Simulation summary

| formula | case | functional | remark | result |
|---|---|---|---|---|
| amorphous In-Ga oxide (In:Ga = 1:5) | Ga atom (bonded to 5 O; 3.45 Å from the defect) at an O vacancy (charge +2; the missing O was bonded to 3 Ga; nearest metals Ga at 2.1 Å, Ga at 2.5 Å, Ga at 2.8 Å, Ga at 3.1 Å and Ga at 3.2 Å) | LAK on r2SCAN geometries | such values missed their lab check; a learned potential made the glass | ⁷¹Ga quadrupolar coupling constant C_Q 24.9 MHz |
| In-Ga-Zn oxide (amorphous, 1:4:1 metal atomic ratio) | Ga atom (bonded to 5 O; 2.72 Å from the defect) at interstitial H (charge -1; as a hydroxyl; nearest metals Ga at 2.2 Å, Ga at 2.7 Å, Ga at 2.7 Å, Ga at 2.8 Å and In at 3.0 Å) | HSE06 on r2SCAN geometries | such values missed their lab check; a learned potential made the glass; metals trap two of the electrons, and in HSE06 such forms are almost never as stable as charge +1; includes a lasting rearrangement of the glass | ⁷¹Ga quadrupolar coupling constant C_Q -23.8 MHz |
| amorphous Ga-Zn oxide (Ga:Zn = 5:1) | Ga atom (bonded to 4 O; 2.62 Å from the defect) (the lower in coupling of 2 such) at interstitial H (charge -1; as H on metal; nearest metals Zn at 1.7 Å, Ga at 1.7 Å, Ga at 2.6 Å, Ga at 2.6 Å and Ga at 3.3 Å) | r2SCAN meta-GGA | such values missed their lab check; a learned potential made the glass; usually not the lowest form at this charge | ⁷¹Ga quadrupolar coupling constant C_Q -19.5 MHz; asymmetry ηQ of the quadrupole coupling tensor 0.62 |
| amorphous Ga-Zn-O with Ga:Zn = 2:1 | Ga atom (bonded to 4 O; 2.96 Å from the defect) at interstitial H (charge -1; as H on metal; nearest metals Zn at 1.6 Å, Zn at 1.7 Å, Zn at 2.8 Å, Ga at 3.0 Å and Zn at 3.1 Å) | r2SCAN meta-GGA | such values missed their lab check; a learned potential made the glass; usually not the lowest form at this charge | ⁷¹Ga quadrupolar coupling constant C_Q 12.9 MHz; asymmetry ηQ of the quadrupole coupling tensor 0.32 |
| In-Ga-Zn oxide (amorphous, 3:2:1 metal atomic ratio) | Ga atom (bonded to 4 O; 3.91 Å from the defect) at an O vacancy holding one H (charge +1; as H on metal; the missing O was bonded to 1 In and 2 Ga; nearest metals Ga at 1.7 Å, Ga at 2.1 Å, In at 2.5 Å, Ga at 3.0 Å and Zn at 3.6 Å) | LAK on r2SCAN geometries | such values missed their lab check; a learned potential made the glass; the sign means little, as η is near 1 | ⁷¹Ga quadrupolar coupling constant C_Q 20.9 MHz |
| amorphous Ga2O3 | Ga atom (bonded to 5 O; to 4 O without the defect; 2.79 Å from the defect) at an O vacancy holding one H (charge +1; as H on metal; the missing O was bonded to 3 Ga; nearest metals Ga at 1.6 Å, Ga at 2.8 Å, Ga at 3.0 Å, Ga at 3.1 Å and Ga at 3.3 Å) | HSE06 on r2SCAN geometries | such values missed their lab check; a learned potential made the glass | ⁷¹Ga quadrupolar coupling constant C_Q 22.9 MHz |
| amorphous In-Ga-O with In:Ga = 1:2 | Ga atom (bonded to 4 O at 1.83 to 1.87 Å) (the higher in coupling of 2 such), quenched sample no. 7, free of defects | HSE06 on r2SCAN geometries | such values missed their lab check; a learned potential made the glass | ⁷¹Ga quadrupolar coupling constant C_Q 12.2 MHz |
| In-Ga-Zn oxide (amorphous, 2:3:1 metal atomic ratio) | Ga atom (bonded to 4 O; 2.32 Å from the defect) at interstitial H (charge -1; as a hydroxyl; nearest metals Ga at 2.3 Å, Zn at 2.5 Å, Zn at 2.8 Å, Ga at 2.9 Å and In at 2.9 Å) | LAK on r2SCAN geometries | such values missed their lab check; a learned potential made the glass; it may ionize in a larger cell; metals trap two of the electrons, and in HSE06 such forms are almost never as stable as charge +1 | ⁷¹Ga quadrupolar coupling constant C_Q 11.7 MHz |